DFT results

[PET-OMat-S+D3(BJ) (machine-learned potential)] Na₂LiAg₃C₆ (R32): volume = 19 Å³/atom
[OFR2] HfCu₄Zn (F-43m): volume = 13 Å³/atom
[DFT (r2SCAN)] Sr₂CaO₃ (P-3m1), under biaxial strain of -0.5% in the (0001) plane: volume = 16 Å³/atom
[hybrid DFT (HSE06)] CsAlC2S2O4 (P-1): volume = 18 Å³/atom
[PET-OMAD-S (machine-learned potential)] Ca₂Hf₃ZrIr₄ (C222): volume = 22 Å³/atom
[LAK] PbCdSn₂Te₄ (P2/m): volume = 34 Å³/atom
[DFT (PBEsol)] CsKCa₂Sb₂ (P4mm): volume = 40 Å³/atom
[HSE06+D3(BJ)] HfTiSe4 (P2/m), -1% biaxial strain in the (100) plane: volume = 22 Å³/atom